Simulation summary

ωB97M-V//ωB97X-D3(BJ) predicts that gaseous SiCl2(thf) (name: dichloro(tetrahydrofuran)silicon) has a change in the cation's energy on relaxing from the neutral's geometry of -0.90 eV.
ωB97M-V//ωB97X-D3(BJ) predicts that gaseous MeOCH2CH2OMe (name: 1,2-dimethoxyethane) has a change in the cation's energy on relaxing from the neutral's geometry of -0.96 eV.
ωB97M-V//ωB97X-D3(BJ) gives gaseous PCl2(NCO) (name: dichloro(isocyanato)phosphine) a change in the cation's energy on relaxing from the neutral's geometry of -0.67 eV.
ωB97M-V//ωB97X-D3(BJ) gives gaseous MoCp2(OMe)2 (name: bis(cyclopentadienyl)dimethoxomolybdenum) a change in the cation's energy on relaxing from the neutral's geometry of -0.39 eV.
ωB97M-V//ωB97X-D3(BJ) predicts that gaseous Cu(acac)(PF3) (name: (acetylacetonato)(trifluorophosphine)copper) has a change in the cation's energy on relaxing from the neutral's geometry of -0.40 eV.
ωB97M-V//ωB97X-D3(BJ) predicts that gaseous P(SiH3)2 (name: bis(silyl)phosphorus) has a change in the cation's energy on relaxing from the neutral's geometry (the cation is rearranged) of -1.71 eV and a change in the anion's energy on relaxing from the neutral's geometry of -0.24 eV.
ωB97M-V//ωB97X-D3(BJ) predicts that gaseous Ti(NCO)4 (name: tetrakis(isocyanato)titanium) has a change in the cation's energy on relaxing from the neutral's geometry of -0.39 eV and a change in the anion's energy on relaxing from the neutral's geometry of -0.67 eV.
ωB97M-V//ωB97X-D3(BJ) gives gaseous TaMeCl (name: chloro(methyl)tantalum) (remark: a ground state's spin is unsure) a change in the cation's energy on relaxing from the neutral's geometry of -0.44 eV and a change in the anion's energy on relaxing from the neutral's geometry of -0.13 eV.
ωB97M-V//ωB97X-D3(BJ) predicts that gaseous AlMe2(OH) (name: hydroxodimethylaluminium) has a change in the cation's energy on relaxing from the neutral's geometry of -0.71 eV.
ωB97M-V//ωB97X-D3(BJ) gives gaseous IrCp(PMe3) (name: (cyclopentadienyl)(trimethylphosphine)iridium) a change in the cation's energy on relaxing from the neutral's geometry of -0.33 eV and a change in the anion's energy on relaxing from the neutral's geometry of -0.29 eV.
ωB97M-V//ωB97X-D3(BJ) predicts that gaseous SnEt3Cl (name: chlorotriethyltin) has a change in the cation's energy on relaxing from the neutral's geometry of -0.87 eV.